{"formula": "Ir2PtRh6", "sg": "C2/m", "xc": "DFT (r2SCAN)", "C11 [GPa]": 526, "C12 [GPa]": 216, "C13 [GPa]": 168, "C22 [GPa]": 482, "C23 [GPa]": 214, "C33 [GPa]": 516}
{"formula": "InZn7", "sg": "Fm-3m", "xc": "DFT (r2SCAN)", "Re(ε) at 633 nm": -31, "optical dielectric constant (imaginary part, 633 nm)": 3.9}
{"formula": "Ag2Mg3Pd", "sg": "P4/mmm", "xc": "DFT (r2SCAN)", "calculated electronic band gap [eV]": 0.00}
{"formula": "F8GeH2K", "sg": "P-1", "xc": "r2SCAN shifted to the HSE06 gap", "index of refraction at 589 nm along a principal axis tilted 51° from a": 1.38, "index of refraction at 589 nm along a principal axis tilted 42° from a": 1.41, "refractive index for 589 nm light polarised at an angle of 35° to the b-axis": 1.76}
{"formula": "O6Rb", "sg": "C2/c", "xc": "hybrid DFT (HSE06)", "largest absolute integrated magnetization in any O atomic sphere [μ_B]": 0.51}
{"formula": "CuO14P4Ru2", "sg": "P-1", "xc": "DFT (r2SCAN)", "copper site moment [μ_B]": 0.16}
{"formula": "LaZn3", "sg": "Pmmn", "xc": "DFT (r2SCAN)", "5d-projected local density of states at the Fermi level per eV per lanthanum atom": 1.39, "4f-projected local density of states at the Fermi level per eV per lanthanum atom": 0.12, "3d-projected local density of states at the Fermi level per eV per zinc atom": 0.010}
{"formula": "CrCu2O24P6Ti3", "sg": "P1", "xc": "r2SCAN+U", "chromium site moment [μ_B]": 2.39}